Simulation summary

According to DFT-PBEsol, a (11-20)-oriented surface of MgS2 (R-3m) (film thickness 3.9 Å) has an average nearest-neighbour interatomic distance of 2.207 Å, a geometric slab thickness excluding atomic radii of 2.347 Å and a closest atom–atom distance of 2.107 Å. According to DFT-PBE, the (11-20) surface of O3-NaCoO2 (R-3m) (8.8 Å film) has an average nearest-neighbour interatomic distance of 2.003 Å, a geometric slab thickness excluding atomic radii of 7.992 Å and a closest atom–atom distance of 1.850 Å. According to DFT-PBEsol, a (010)-oriented surface of Ta2NbN3 (Amm2) (film thickness 4.4 Å) has an average nearest-neighbour interatomic distance of 2.102 Å, a geometric slab thickness excluding atomic radii of 2.772 Å and a closest atom–atom distance of 2.047 Å. At the PBE+D3(BJ) level, a sheet of AuScSSe (P3m1) (1 layer) shows an average nearest-neighbour interatomic distance of 2.475 Å, a separation of the outermost nuclei along the surface normal of 3.488 Å and a cell length a of 4.164 Å.